formula, case, theory, Bader charge of O (ground state) [e], "Bader charge of O (with the core hole, counting its charge) [e]"
clean (-111)-oriented monoclinic HfO2 surface, "surface O atom (bonded to 2 Hf, and to B of the adsorbate; level with the adsorbate-free surface's top heavy atom) beside intact adsorbed BF3, surface concentration Γ = 0.76 nm⁻²", r²SCAN on r²SCAN+rVV10 geometries, -1.46, -0.85